Simulation summary

With DFT-r2SCAN, we obtain for Ti2NbPd (space group Fm-3m) a ρ of 7.66 g/cm3, an E$_{compound}$ − E$_{competing}$ phases of 92 meV/atom, a cohesion energy of 5.22 eV atom⁻¹ and a density of states at the Fermi level of 1.06 per eV per atom.